First-principles data

## La2 Lu1 O6 Y1 [P21/c, #14], neutral antisite Lu on the Y sublattice (Lu_Y), 40-atom supercell, referenced to the pure elements
GGA-PBEsol results
formation energy: -0.02 eV